| Compound | Space group | Theory | Average distance from Mn to its 15 nearest neighbors [angstrom] |
|---|---|---|---|
| Mn₃FeCo₄B₄ | Amm2 | GGA-PBEsol | 2.447 |